According to WC, substitutional fluorine on the oxygen site (2-fold site) in rhombohedral As2CaGa2O7 in R32, #155 (1 of 21 replaced) has a net spin moment of the cell of 0.991 μB and a largest spin moment on one atom of 0.102 μB. According to LDA, substitutional mercury on the silver site in orthorhombic AgCs4I3 in Cmmm, #65 (1 of 4 replaced) has a net spin moment of the cell of 1.003 μB and a largest spin moment on one atom of 0.081 μB. At the PBEsol level, a neutral calcium monovacancy (5-fold site) in orthorhombic Ca3N3Nb in Cmcm, #63 (28 atoms per supercell) (remark: doubtful: the moment doesn't fit the electron count, so bands are partly filled on this k-mesh) shows a net spin moment of the cell of 0.667 μB and a largest spin moment on one atom of 0.083 μB. At the LDA level, substitutional cadmium on the indium site in β-InSe (1 of 16 replaced) (remark: doubtful) shows a net spin moment of the cell of 0.001 μB and a largest spin moment on one atom of 0.000 μB. At the r2SCAN level, a neutral cesium monovacancy (8-fold site) in rhombohedral Cs4Se9Sn3Sr in R3, #146 (34 atoms per supercell) shows a net spin moment of the cell of 1 μB and a largest spin moment on one atom of 0.173 μB. According to PBEsol, P substituting for O in ilmenite-type LiNbO3 in R-3 (1 in 24) has a net spin moment of the cell of 1 μB and a largest spin moment on one atom of 0.379 μB. According to r2SCAN-L, Au substituting for Ni in Ni2VPO7 in Cm (1 in 6) has a net spin moment of the cell of 9 μB and a largest spin moment on one atom of 1.649 μB. At the r2SCAN level, a neutral boron monovacancy in rhombohedral B2MnO6Sr in R-3, #148 (40 atoms per supercell) (remark: doubtful) shows a net spin moment of the cell of 9 μB and a largest spin moment on one atom of 2.673 μB. At the HSE06 level, Ge substituting for C in Cr2GaC MAX phase in P63/mmc (1 in 8) shows a net spin moment of the cell of 33.9 μB and a largest spin moment on one atom of 2.624 μB. According to vdW-DF-cx, substitutional aluminum on the tellurium site (site 3 of 5) in rhombohedral In7Te10 in R32, #155 (1 of 20 replaced) has a net spin moment of the cell of 1 μB and a largest spin moment on one atom of 0.530 μB. At the LDA level, substitutional potassium on the strontium site in orthorhombic O4SnSr2 in Cmce, #64 (1 of 8 replaced) shows a net spin moment of the cell of 0.998 μB and a largest spin moment on one atom of 0.439 μB. According to optB88-vdW, substitutional germanium on the aluminum site in tetragonal Al2CoS4 in I41/amd, #141 (1 of 8 replaced) (remark: not the ground state) has a net spin moment of the cell of 11 μB and a largest spin moment on one atom of 2.231 μB. At the mBJ level, substitutional lutetium on the molybdenum site in scheelite-type CaMoO4 in I41/a, #88 (doped with 25% lutetium) shows a net spin moment of the cell of 3 μB and a largest spin moment on one atom of 0.755 μB. At the PBEsol level, substitutional fluorine on the oxygen site (site 2 of 4) in monoclinic CaGe2MnO7 in C2, #5 (1 of 21 replaced) shows a net spin moment of the cell of 10 μB and a largest spin moment on one atom of 3.222 μB. At the GAM level, a neutral potassium monovacancy in orthorhombic AsK2Li in Cmcm, #63 (32 atoms per supercell) (remark: doubtful: the moment doesn't fit the electron count, so bands are partly filled on this k-mesh) shows a net spin moment of the cell of 0.765 μB and a largest spin moment on one atom of 0.136 μB. At the PBEsol level, substitutional hafnium on the barium site (site 2 of 3) in γ-Ba4O9Ta2 in P63/m, #176 (1 of 8 replaced) (remark: doubtful) shows a net spin moment of the cell of 0.248 μB and a largest spin moment on one atom of 0.053 μB.